DFT results

LDA run on Hg₃MgS₃Se (#160) finished: formation energy = -0.5 eV per atom